Within r²SCAN, P3SY4 in I4/mmm is found to have a field gradient Vzz (S) of -0.02 ×10²¹ V/m².
Within r²SCAN, AlNiZn2 in P63/mmc is found to have a mean interband ε2 from 800 to 2500 nm of 15.
Sr2CoCmO6 in P-1 was studied in r²SCAN+U (remark: One compound that might be among its lowest competing phases, Co3Cm4O10 (structure by analogy, space group P2_1/c, with 68 atoms in its primitive cell), went uncalculated, so the energy above the hull may be too low), where its energy above hull equals 38 meV/atom.
Within r²SCAN + SOC, KCa2(HPO4)(H2PO4)3·2H2O in P1 is found to have a valence spin splitting of 3 meV and a conduction spin splitting of 0.00 meV.
O6RhSr2Zn in I4/m was studied in r²SCAN, where its mean Bader basin volume (Sr) equals 15.7 Å³, its mean Bader basin volume (Zn) equals 8.0 Å³, its mean Bader basin volume (Rh) equals 9.4 Å³ and its mean Bader basin volume (O) equals 12.2 Å³.
Within r²SCAN, Ca11GaP9 in Iba2 is found to have an energy above hull of 0.0 meV/atom, a cohesive energy of 3.98 eV/atom and a density of 2.74 g/cm³.
C14H17BrN2 in P21 was studied in r²SCAN+rVV10, where its energy of formation equals -0.10 eV/atom.
Within r²SCAN, Lu5Mg24 in I-43m is found to have a nearest neighbours (Mg–Mg) of 2.84 Å and a nearest neighbours (Lu–Mg) of 3.19 Å.
Within r²SCAN, La3ScIn4 in P4/mmm is found to have a volume of 28.6 Å³/atom.
Within r²SCAN, Au6Cu2Ge in C2/m is found to have a shear modulus of 18.6 GPa, a Young's modulus of 53.2 GPa, a Poisson ratio of 0.43, a density of 15.7 g/cm³, a hydrostatic bulk modulus of 129 GPa and a universal anisotropy index of 2.3.
Within r²SCAN+U, cobalt niobate in Pbcn is found to have a field gradient Vzz (Co) of 9.26 ×10²¹ V/m², a field gradient's asymmetry (Co) of 0.45, a quadrupole coupling size (Co) of 94.1 MHz, a highest NQR line (Co) of 19.7 MHz, a field gradient Vzz (Nb) of 7.33 ×10²¹ V/m² and a field gradient's asymmetry (Nb) of 0.28.
Within HSE06, C15H12AuNO2 in P-1 is found to have a calculated least direct gap of 3.25 eV, a calculated band gap with spin-orbit coupling of 3.17 eV and a calculated least direct gap with spin-orbit coupling of 3.17 eV.
Within r²SCAN+U, Cs3MnF5 in I4/mcm is found to have an energy above hull of 63 meV/atom and a density of 4.44 g/cm³.
SbSCl in Pnma was studied in r²SCAN+rVV10, where its energy above hull equals 0.0 meV/atom, its cohesive energy equals 3.08 eV/atom, its density equals 4.15 g/cm³ and its formation energy with spin-orbit coupling equals -0.675 eV/atom.
Within r²SCAN+rVV10, AgBaScSe3 in P21/m is found to have an elastic constant (C44) of 32.0 GPa, an elastic constant (C55) of 21.5 GPa, an elastic constant (C66) of 41.0 GPa, an elastic constant (C15) of -10.3 GPa, an elastic constant (C25) of 0.0 GPa and an elastic constant (C35) of 4.7 GPa.
Within r²SCAN+U, CuFeKO8P2 in P21/c is found to have an energy above hull of 0.0 meV/atom and a density of 3.57 g/cm³.
Within r²SCAN, Ca2Pt7AlSi3 in I-4m2 is found to have a colour CIELAB (L*) of 81, a colour CIELAB (a*) of -1, a colour CIELAB (b*) of 4 and a colour CIELAB (C*) of 4.
Pd9ZnBi2 in P4/mmm was studied in r²SCAN, where its unscreened plasma energy of free electrons equals 2.05 eV, its plasmonic quality −ε1/ε2 at 633 nm equals 0.12, its sunlight absorbed by an opaque piece equals 35 %, its daylight through a 10 nm film equals 13 %, its width of hyperbolic range equals 0.00 eV and its mean interband ε2 from 800 to 2500 nm equals 49.
Within r²SCAN, N3NiTi6 in P21/m is found to have a nearest neighbours (Ti–N) of 2.04 Å and a nearest neighbours (Ni–Ti) of 2.34 Å.
Within HSE06, C12H12AgN3O5 in P-1 is found to have a calculated band gap of 3.43 eV.
Within r²SCAN, Ga3Al in Imm2 is found to have an energy of formation of 0.14 eV/atom.
Within r²SCAN, Mg3Rh4Sc in R-3m is found to have a calculated band gap of 0.00 eV.
Ag2NiNpO6 in R-3 was studied in r²SCAN+U, where its states at the Fermi level equals 0.45 per eV per atom.
HfRh2Sb2Zr in R3m was studied in r²SCAN, where its electrons per atom (filled shells, Hf 5d) equals 2.9, its band centre from the valence band top (filled shells, Hf 5d) equals -2.37 eV, its electrons per atom (filled shells, Zr 4d) equals 3.0, its band centre from the valence band top (filled shells, Zr 4d) equals -2.21 eV, its electrons per atom (filled shells, Rh 4d) equals 8.4 and its band centre from the valence band top (filled shells, Rh 4d) equals -2.84 eV.